Computed values

formula & symmetry & system & theory & remark & result \\
\hline
reaction Ta((CH3)3CN)(N(CH3)2)3(g) + 2 SiH4(g) → TaSi2(s) + CH3C(CH2)CH3(g) + 2 CH3NCH2(g) + 2 HCN(g) + 15/2 H2(g) & - & - & optB88-vdW//rev-vdW-DF2 & this method missed its lab check, putting depositions too far uphill & electronic energy change of the reaction, ΔE 6.81 eV; Gibbs reaction energy at 200 °C, all gases at 1 bar each -0.49 eV; Gibbs reaction energy at 300 °C, all gases at 1 bar each -1.76 eV; Gibbs reaction energy at 400 °C, all gases at 1 bar each -3.05 eV \\
clean NiSi(010) slab (Miller indices referred to the Pnma cell with b shortest) & - & F atom (bonded to Si of the surface) of reacted SiF4 (split into F3Si (on Si) and F (on Si)), surface coverage 0.89 nm⁻² & PBEsol ΔSCF on r2SCAN+rVV10 geometries & its lab check passed, but had no case like this; the thin slab distorts; the surface is metastable, as it has a lower form; other products may be lower & F 1s XPS peak position on a Fermi-referenced binding-energy scale calibrated with one measured line 685.06 eV \\
amorphous In-Ga mixed oxide with a molar In-to-Ga ratio of 1:1 & - & O atom (neighbours Ga at 1.85 Å (which has 4 O), In at 2.04 Å (4 O), In at 2.14 Å (6 O); H at 2.26 Å; 2.26 Å from the defect) at interstitial H (charge -1; as H on metal; nearest metals Ga at 1.5 Å, In at 1.9 Å, In at 3.1 Å, Ga at 3.2 Å and Ga at 3.2 Å) & HSE06 on r2SCAN geometries & such values missed their lab check; a learned potential made the glass; usually not the lowest form at this charge & ¹⁷O NMR quadrupolar coupling parameter C_Q 3.55 MHz; ηQ 0.87 \\
4H-SiC & P6₃mc, #186 & N_{C}-V_{C} complex, 4H polytype, charge state 0, point group Cs & PBEsol at r2SCAN's lattice & - & ⟨d(N–Si)⟩ over 3 Si neighbors of the defect N 1.812 Å \\
amorphous SiO2 with 4.1 OH per nm² & - & reaction O-[C5H15N2Si]* + HfCl4 → O-HfCl3* + [C5H15N2Si]Cl at a full inhibitor layer of tris(dimethylamino)(methyl)silane (bound by SiMe(NMe2)3 + H* → SiC5H15N2* + C2H7N; 1.4 per nm²), 1.45 nm² cell & optB88-vdW//r2SCAN+rVV10 & not checked against measurements; an unconfirmed saddle; one patch of a glass that a learned potential made; other bonds change too; the slab has a lower form & apparent barrier (transition state vs. separated reactants) 0.64 eV; Ea from the adsorbed state 1.54 eV \\
SiHI₃(ads) on NiSi₂(111) with Si termination & - & - & RPBE//rev-vdW-DF2 & the same calculation in rev-vdW-DF2 missed its lab check & E_ads (negative if bound) 0.34 eV; energy of formation from HI(g), SiH₄(g) and H₂(g) -1.47 eV \\
SiCl(NH₂)₂ → Si(NH₂)₂ + Cl (gas phase) & - & - & r2SCAN-D4//ωB97X-D3(BJ) & not checked against measurements & bond dissociation energy at 0 K 3.04 eV \\
the gas-phase dissociative electron attachment e⁻ + HfCp2H → HfCp2 + H⁻ & - & - & ωB97M-V//ωB97X-D3(BJ) & not checked against measurements; a ground state's spin is unsure & 0 K thermochemical limit for the reaction 2.69 eV \\
a shorted capacitor of tetragonal (P4mm) KNbO3 (001) between NiO2-ended LaNiO3(001) electrodes & - & 17 cation planes thick, ending in KO, cubic perovskite LaNiO3 strained to fit the film, abrupt single-domain model & LDA on r2SCAN+rVV10 geometries & the same calculation in HSE06 missed its lab check; sensitive to spin; carriers spilled into the film in r2SCAN+rVV10, so barriers and fields reflect a pinned band edge, not the interface & Schottky barrier for electrons ΦBn (P away from the contact) 1.68 eV; Φn (P pointing toward the interface) 1.10 eV; φBp at the interface where P points from the electrode into the film -0.16 eV; Φp (P pointing toward the interface) 0.42 eV \\
As dangling-bond centre with one As, one Ga and one In neighbour near the interface of Al₂O₃ and As-terminated In₀.₅Ga₀.₅As(001) & - & 1.4 Å into the In0.5Ga0.5As from interface 2, the lower As-terminated (001) face of In0.5Ga0.5As against Al2O3, total charge 0, reaction: As-H → bare As + H in a nearby bond & HISS & one path at one site in one model; the bonds that change differ from those named; not checked against measurements & energy of the transition state relative to the neutral passivated site alone 1.18 eV; energy of the final state relative to the neutral passivated site alone -0.48 eV \\
HOBB(OH)₂⁺ + OH + 2e⁻ channel in electron ionization of gas-phase B₂(OH)₄ & - & parent molecule: tetrahydroxydiboron & CCSD(T)//ωB97X-D3(BJ) & not checked against measurements; a structure keeps a stray imaginary mode & 0 K thermochemical limit for the reaction 12.48 eV \\
gas-phase reaction C6H5NH2 + Si(OH)(OSiH3)3 → H2O + Si(OSiH3)3(NHC6H5) & - & second reactant: a molecular model of a lone silanol; surface modeled: silica & PBE0-D3(BJ)//ωB97X-D3(BJ) & not checked against measurements & Δ‡H at 298 K (singlet PES, referenced to separated reactants) 102.2 kJ mol⁻¹ \\
C dangling bond (backed by three Si, a C adatom over a second-layer C) near the interface of SiO2 on the polar faces of 4H-SiC (model 2) & - & depth 0.4 Å in a-SiO₂ from interface 1, on Si-face 4H-SiC (0001) & HSE06 & one site in one model; this method missed its lab check & isotropic part of the C1̄3 hyperfine tensor on the atom with the most spin, charge state 0 238.7 MHz \\
low-density non-crystalline InGaZnO₄ (mass density 5.24 g/cm³) & - & O atom (bonded to 3 In and 1 Zn; 3.75 Å from the defect) at interstitial H (charge -1; as a hydroxyl; nearest metals Zn at 2.3 Å, Zn at 2.6 Å, In at 2.9 Å, In at 3.0 Å and In at 3.3 Å) & LAK on r2SCAN geometries & such values missed their lab check; a learned potential made the glass; metals trap two of the electrons, and in HSE06 such forms are almost never as stable as charge +1 & ¹⁷O NMR quadrupolar coupling parameter C_Q 2.48 MHz \\
N dopant at the O site of amorphous Ga-Zn-O with cation ratio Ga:Zn = 2:1 & - & at an O position whose bonds measured 1.82 and 1.84 Å to Ga and 1.95 Å to Zn before the defect was introduced & HSE06 & a learned potential made the glass; not checked against measurements, and a related check on crystals missed; one site in one model & trap level Et − Ev (−1/+1) 1.99 eV \\
monoclinic ordered Hf₀.₅Zr₀.₅O₂ & Pc, #7 & Ti_{Hf}-Hᵢ complex, polar o-phase, Hf/Zr on alternating (001) planes, q = +1, defect point group C1 & r2SCAN & - & H-O bond distance at the defect site 0.971 Å; H···O distance from the defect H atom to the nearest acceptor it points toward 2.104 Å; total spin moment m_spin 0 μB \\
amorphous In-Zn oxide (In:Zn = 1:1) & - & O atom (bonded to 2 In and 2 Zn at 2.08 to 2.21 Å), defect-free, quenched sample 3 & HSE06 on r2SCAN geometries & such values missed their lab check; a learned potential made the glass & ¹⁷O NMR quadrupolar coupling parameter C_Q 1.71 MHz \\
electron-induced loss of a singly charged hydrogen cation from gas-phase HCOOH leaving neutral O₂CH and 2 free electrons & - & parent molecule: formic acid & ωB97M-V//ωB97X-D3(BJ) & - & 0 K thermochemical limit for the reaction 18.21 eV \\
gaseous CHCCHO & - & - & PBE0-D3(BJ) & - & μ 2.94 D; E(HOMO) -8.24 eV; calculated HOMO–LUMO energy gap 6.00 eV; zero-point energy 98.2 kJ mol⁻¹; standard molar entropy at 298 K 274 J/(mol K) \\
reaction Cu(acac)2* → Cu(CH3C(O)CHC(CH2)O)(acac)* + H* on Al-terminated θ-CuAl2(001) precovered with 5.5 CH3 per nm² & - & 1.83 nm² cell, acac: acetylacetonate & r2SCAN+rVV10//rev-vdW-DF2 & the same calculation in rev-vdW-DF2 missed its lab check on clean surfaces' barriers; a bond is so stretched that an adsorbate may be little more than its pieces; the layer rearranges into a higher form than its reference, and a lower one may exist; the surface itself rearranges & activation energy from the adsorbed reactant 1.08 eV \\
stack of HfO2 on GaAs(110) & - & interface 1, the upper (110) face of GaAs against HfO2 & r2SCAN & one small model of the interface; the same calculation in HSE06 missed its lab check & ΔEV = EV(GaAs) − EV(a-HfO₂) 2.95 eV; CBO, CBM of a-HfO₂ minus CBM of GaAs 0.64 eV \\
gaseous silicon tetrafluoride (SiF4) & - & Si atom (bonded to 4 F), isolated molecule & r2SCAN ΔSCF on r2SCAN+rVV10 geometries & - & Si 2p3/2 BE (vs. E_vac, one-point calibration to experiment) 111.87 eV; Si 2p3/2 BE shift from Si with 4 bonded H neighbors in SiH₄ vapor 4.77 eV; ΔBE_initial(Si 2p3/2) vs. Si bonded to 4 H in SiH₄(g) 3.60 eV; final-state effect on the Si 2p3/2 core-electron binding energy shift from Si bonded to 4 H in gaseous SiH₄ 1.17 eV \\
gas-phase reaction Ge(acac)2 + H2O → Ge(OH)(acac) + Hacac & - & acac: acetylacetonato & PBE0-D3(BJ) & not checked against measurements & molar enthalpy of reaction, Δ_rH_m, at 298 K -0.8 kJ mol⁻¹; reaction entropy change at 298 K, 1 bar 46 J/(mol K) \\
polar o-Hf₀.₅Zr₀.₅O₂ with 6.25% of the cations replaced by Ti & - & ε_biax = 0%, (001) film, one Hf₁₅Zr₁₅Ti₂O₆₄ SQS, monodomain, axes: 1 long, 3 along P (P = 0 in fluorite) & LDA & not checked against measurements & e33 -1.70 C/m²; e31 -1.62 C/m²; e32 -1.71 C/m²; e15 -0.28 C/m²; e24 0.80 C/m² \\
monoclinic ZrO2 & P21/c & interstitial N, charge +2, spin 1/2, about C1 symmetry & HSE06 & - & total net spin on nitrogen atoms 0.67 electrons; total net spin on oxygen atoms 0.32 electrons; total net spin on zirconium atoms 0.01 electrons \\
non-crystalline Si₃N₄ with surface concentrations [NH₂] = 4.3 nm⁻² and [NH] = 4.3 nm⁻² & - & etch step (*N)3Si(NH2) + HF(g) → (*N)2SiF(NH2) + *NH (HF breaking the Si-N back bond), at the Si atom initially coordinated to four N atoms at 1.72, 1.75, 1.77 and 1.77 Å, breaking the 1.77 Å bond, 1.16 nm² supercell & r2SCAN+rVV10 & one patch of a glass that a learned potential made; one site of one small amorphous model; the saddle covers only a later part of the step; the surface is metastable, as it has a lower form & ΔZPE‡ (relative to the adsorbed state) 0.03 eV; zero-point energy correction to the TS energy with respect to the isolated reactants 0.12 eV \\
gaseous VI3 & - & - & ωB97M-V//PBE0-D3(BJ) & - & broken-symmetry singlet–triplet energy difference, E(BS singlet) − E(triplet) 43.7 kJ mol⁻¹ \\
initially bare monoclinic HfO2(-111), after replacing 5.3 O per nm² by 2 Cl each & - & 1.31 nm² cell & r2SCAN+rVV10 & a rebuilt layer, which a real surface needn't reach & VBM position of the slab on the absolute vacuum scale -8.26 eV; CBM of the slab vs. vacuum -4.70 eV \\
cubic RhAl & Pm3̄m, #221 & randomly distributed Rh vacancies, 6.1 defects per 100 lattice sites, i.e. 12% of the Rh sublattice & r2SCAN on PBEsol geometries & - & approximate relative contribution of rhodium to the PDOS at EF 92 %; approximate relative contribution of aluminum to the PDOS at EF 8 % \\
threefold-coordinated Si site (two Si neighbors, one O neighbor) with H added to its dangling bond near the HfO₂/Si(001) boundary & - & 0.5 Å into the silicon from its upper (001) interface with HfO₂ (interface 1) & r2SCAN & one site in one model; shallow levels aren't counted; a lower structure may be missing & stable charge q for EV ≤ EF ≤ EC of Si 0.00 e \\
Mo substituting for Si at the metastable form of the coincidence interface of tetragonal MoSi2(110) with O-terminated α-quartz SiO2(0001) & - & substituting for Si 1.8 Å from the interface plane, one antisite atom per 1.59 nm², matched at 9:7 surface cells, rotated by 19°, SiO₂ strained by 4.4% and 4% & r2SCAN & not checked against measurements; an idealized interface, with no sites tried inside the SiO2; the partner has distorted; the clean interface may be only metastable; the host has moments that may be an artifact & energy change on moving the solute from a substitutional site in bulk MoSi₂ to the segregation site -2.57 eV \\
single V atom on freestanding 1T-PtSe₂ monolayer with two Se vacancies at nearest sites on opposite faces & - & - & RPBE on r2SCAN+rVV10 geometries & the same calculation in r2SCAN+rVV10 missed its lab check; a lower state that displaces an atom of the sheet isn't counted & Eb at the lowest-energy site, relative to the free atom (positive = bound) 4.46 eV; lowest-energy-site energy with respect to an adatom on the pristine monolayer -1.98 eV \\